An In atom (bonded to 5 O at 2.02 to 2.30 Å) (the higher in coupling of 2 such) in a-In-Zn-O (cation ratio In:Zn = 1:1) (pristine structure from quench run 1) was studied in LAK on r²SCAN geometries (remark: such values missed their lab check, which had only other elements; a learned potential made the glass), where its ¹¹⁵In NMR quadrupolar coupling parameter C_Q equals -179 MHz.
Within RPBE//rev-vdW-DF2, AlHBr2* → AlBr2* + H* on the Al-terminated Al3Ti(110) surface is found to have an energy barrier for the surface reaction from the adsorbed initial state of 0.39 eV and a transition-state level on the energy profile, with the gas-phase reactant as zero of -1.00 eV.
Within rev-vdW-DF2, an ordered monolayer of the phosphonic acid C8H19O3P (R-PO(OH)2 → RPO3H* + ½ H2, R = octyl) on clean Ir(111) (remark: this kind of calculation missed its lab check) is found to have a most stable coverage by energy per molecule (among 3.93, 4.49 and 5.24) of 3.93 molecules/nm².
Ru(Me-amd)2(CO)2 adsorbed on Ru(10-15) precovered with 5.9 CO per nm² (1.69 nm² cell, Me-amd: N,N'-dimethylacetamidinate) was studied in optB88-vdW//rev-vdW-DF2 (remark: the same calculation in rev-vdW-DF2 missed its lab check on clean surfaces), where its adsorption energy E_ads (negative = bound) equals -4.94 eV.